DFT results

With HSE06 ΔSCF on r²SCAN geometries, we obtain for the calcium–vacancy complex (Ca_{Al}–Va_{O}) in sapphire (aluminium oxide) (charge -1, atom: Ca with 5 O at 2.10 to 2.43 Å, part of the defect) (remark: such values missed their lab check, which had only other elements) a Ca 2p core-level shift with respect to Ca_Al in the -1 charge state of -0.01 eV.